rutile titanium dioxide in P4₂/mnm, substitutional vanadium on the titanium site, charge -1, spin 1, about D2h symmetry, nucleus: Ti with 6 O at 1.92 to 2.02 Å, 3.54 Å from the atom with the most spin, mean of 4 alike by r2SCAN on HSE06 geometries (remark: not checked against measurements) -> ⁴⁷Ti QCC -13.3 MHz
HfZrO₄ (HZO) in Pc, substitutional scandium on the hafnium site next to substitutional titanium on the hafnium site, polar orthorhombic phase, Hf and Zr in alternate (001) planes, charge 0, spin 1/2, about C1 symmetry, nucleus: Ti with 7 O at 1.86 to 2.34 Å, part of the defect, 2.16 Å from the atom with the most spin by hybrid DFT (HSE06) (remark: not checked against measurements; a lower, rearranged state exists) -> ⁴⁷Ti QCC 33.2 MHz, electric field gradient asymmetry parameter 0.87